Simulation summary

| Compound | Method | Energy from the start [eV] |
|---|---|---|
| Si: the Si(001) surface with 1 B, 1 Cl and 2 H added, structure cc613e | PBEsol | -0.36 |
| HfO2: polar orthorhombic HfO2 with 4 C and 1 N added, and 3 O removed, in charge state +1, structure 8e3c78 | r2SCAN | -1.05 |
| SiO2: α-quartz with 1 B, 2 O and 1 H added, structure b17130 | PBEsol | -0.13 |